| crystal | symmetry | system | theory | remark | result |
|---|---|---|---|---|---|
| orthorhombic molybdenum nitride (Mo4N3) | Imm2, orthorhombic | point defect O_i | r2SCAN | with one N atom pushed out of its site | lattice volume expansion due to a single oxygen interstitial 7.1 Å^3 |
| orthorhombic strontium niobium oxide (SrNbO3) | Pnma, orthorhombic | point defect O_i | r2SCAN | - | lattice volume expansion due to a single oxygen interstitial 0.5 Å^3; net cell magnetic moment change ΔM for one added O atom 0.00 Bohr magnetons |
| TaV2C2 | R-3m | interstitial O | r2SCAN | - | lattice volume expansion due to a single oxygen interstitial 3.7 Å^3; net cell magnetic moment change ΔM for one added O atom 0.00 Bohr magnetons |
| rhombohedral praseodymium thorium arsenide (Pr3Th5As8) | R-3m, rhombohedral | point defect O_i | r2SCAN | 4f moments left out | lattice volume expansion due to a single oxygen interstitial 5.4 Å^3; net cell magnetic moment change ΔM for one added O atom 0.00 Bohr magnetons |